First-principles data

Formula; Case; Theory; Remark; Result
unsupported 5-cation-layer HfO₂ (201) slab cleaved from the antipolar Pbca phase; indexed on a 10.0 × 5.2 × 5.0 Å cell, bare; PBEsol on r²SCAN+rVV10 geometries; "not checked against measurements; it may have no barrier to the lower form; only metastable"; "surface energy (mean of both faces) 1.6 J/m²; energy relative to the bulk monoclinic (P21/c) phase 783.8 meV per cation; magnitude of the difference between its faces' vacuum levels 0.28 eV"
freestanding Hf₀.₅Zr₀.₅O₂ membrane with (110) faces and 6 cation layers, derived from the tetragonal P42/nmc polymorph; indexed on a 3.6 × 3.6 × 5.2 Å cell, Hf and Zr in alternate planes, at +1.5% biaxial strain, bare, held to its symmetry; PBEsol on r²SCAN+rVV10 geometries; "not checked against measurements; keeps its phase only while its symmetry is held"; "surface energy (mean of both faces, relative to the equally strained crystal) 1.9 J/m²; energy relative to the bulk monoclinic (P21/c) phase without strain 677.9 meV per cation; magnitude of the difference between its faces' vacuum levels 0.00 eV"
free-standing (001) slab of monoclinic (P21/c) ZrO₂ with 5 cation layers; bare; LDA on r²SCAN+rVV10 geometries; not checked against measurements; "surface energy (mean of both faces) 1.8 J/m²; energy relative to the bulk monoclinic (P21/c) phase 614.0 meV per cation; magnitude of the difference between its faces' vacuum levels 0.02 eV"